Calculated properties

Q: What does RPBE give for an unsaturated bond on a Ga atom bonded to three N atoms, close to the interface of SiO2 on the polar faces of GaN (0.7 Å into the GaN from interface 1, the Ga face, (0001), of GaN against SiO2, total charge 0, reaction: among the atoms of Ga-H + HCl, a step that breaks Ga-H and O-H and forms Ga-Cl and H-H) (remark: one path at one site in one model; a more direct path may be much lower; not checked against measurements)?
A: The transition-state energy relative to the isolated neutral passivated site and gas-phase HCl is 0.84 eV.